{"formula": "SiAs", "case": "neutral As on the Si site (site 2 of 3) in a sheet, 36-atom supercell", "xc": "r2SCAN", "thickness d from the bottommost to the topmost atom [Å]": 4.876, "average outward relaxation of the first-neighbor shell around the defect [Å]": 0.134, "max. displacement of host atoms [Å]": 0.200}
{"formula": "Hf3TaSe8", "case": "neutral Se-site vacancy (site 1 of 4) in a sheet, 36-atom supercell", "xc": "r2SCAN", "thickness d from the bottommost to the topmost atom [Å]": 3.633, "average outward relaxation of the first-neighbor shell around the defect [Å]": 0.403, "max. displacement of host atoms [Å]": 0.458}
{"formula": "ordered Hf0.5Zr0.5STe", "case": "Sb on the Te site in a sheet, 25% Sb doping", "xc": "r2SCAN", "thickness d from the bottommost to the topmost atom [Å]": 3.868, "⟨d⟩ from the doped site to its 3 NNs [Å]": 2.912, "ΔA_atom/A_atom [%]": -1.953}
{"formula": "Cu2MoCl6", "case": "neutral Cl-site vacancy in a sheet, 36-atom supercell", "xc": "r2SCAN", "thickness d from the bottommost to the topmost atom [Å]": 3.439, "average outward relaxation of the first-neighbor shell around the defect [Å]": 1.124, "max. displacement of host atoms [Å]": 1.848}
{"formula": "NiBi2F8", "case": "neutral Bi-site vacancy in a sheet, 33-atom supercell", "xc": "r2SCAN", "thickness d from the bottommost to the topmost atom [Å]": 3.414, "average outward relaxation of the first-neighbor shell around the defect [Å]": 0.171, "max. displacement of host atoms [Å]": 0.802}
{"formula": "C3NH5Br", "case": "I on the Br site in a sheet, 25% I doping", "xc": "r2SCAN", "thickness d from the bottommost to the topmost atom [Å]": 4.133, "⟨d⟩ from the doped site to its 3 NNs [Å]": 2.441, "ΔA_atom/A_atom [%]": 1.860}
{"formula": "GeS", "case": "neutral Ge-site vacancy in a sheet, 32-atom supercell", "xc": "r2SCAN", "thickness d from the bottommost to the topmost atom [Å]": 1.529, "average outward relaxation of the first-neighbor shell around the defect [Å]": -0.039, "max. displacement of host atoms [Å]": 0.120}
{"formula": "TaMoReS6", "case": "neutral S-site vacancy (next to 1 Re and 2 Ta) in a sheet, 27-atom supercell", "xc": "r2SCAN", "thickness d from the bottommost to the topmost atom [Å]": 3.236, "average outward relaxation of the first-neighbor shell around the defect [Å]": -0.007, "max. displacement of host atoms [Å]": 0.099}
{"formula": "Hf3S2SeTe3", "case": "neutral Se-site vacancy in a sheet, 36-atom supercell", "xc": "r2SCAN", "thickness d from the bottommost to the topmost atom [Å]": 3.481, "average outward relaxation of the first-neighbor shell around the defect [Å]": 0.429, "max. displacement of host atoms [Å]": 0.430}
{"formula": "ordered Sb2Se1.5Te1.5", "case": "neutral Te-site vacancy (site 1 of 3) in a sheet, 20-atom supercell", "xc": "r2SCAN", "thickness d from the bottommost to the topmost atom [Å]": 7.230, "average outward relaxation of the first-neighbor shell around the defect [Å]": -0.161, "max. displacement of host atoms [Å]": 0.426}
{"formula": "ordered MoS0.5SeTe0.5", "case": "Sb on the Te site in a sheet, 25% Sb doping", "xc": "HSE06", "thickness d from the bottommost to the topmost atom [Å]": 3.718, "⟨d⟩ from the doped site to its 3 NNs [Å]": 2.786, "ΔA_atom/A_atom [%]": -0.803}
{"formula": "InAlSe3", "case": "As on the Se site (next to 3 Al) in a sheet, 4.76% As doping", "xc": "r2SCAN", "thickness d from the bottommost to the topmost atom [Å]": 6.650, "⟨d⟩ from the doped site to its 3 NNs [Å]": 2.427, "ΔA_atom/A_atom [%]": -1.008}
{"formula": "ordered GaTe0.5S0.5", "case": "neutral S on the Te site in a sheet, 32-atom supercell", "xc": "r2SCAN", "thickness d from the bottommost to the topmost atom [Å]": 5.215, "average outward relaxation of the first-neighbor shell around the defect [Å]": -0.079, "max. displacement of host atoms [Å]": 0.118}
{"formula": "ReSeTe", "case": "neutral Te on the Se site (site 2 of 2) in a sheet, 36-atom supercell", "xc": "HSE06", "thickness d from the bottommost to the topmost atom [Å]": 3.759, "average outward relaxation of the first-neighbor shell around the defect [Å]": 0.003, "max. displacement of host atoms [Å]": 0.043}
{"formula": "Cs2HOCl", "case": "(010)-cut slab, film thickness ~9 Å, plane indexed on the ordered lattice, K replacing the outermost Cs atoms", "xc": "PBEsol", "thickness d from the bottommost to the topmost atom [Å]": 8.566, "nearest-neighbor distance between a substituted site and the rest of the film [Å]": 2.663}
{"formula": "ordered InSe0.5S0.5", "case": "neutral In-site vacancy (next to 1 In, 2 S and 1 Se) in a sheet, 32-atom supercell", "xc": "r2SCAN", "thickness d from the bottommost to the topmost atom [Å]": 5.594, "average outward relaxation of the first-neighbor shell around the defect [Å]": -0.423, "max. displacement of host atoms [Å]": 1.468}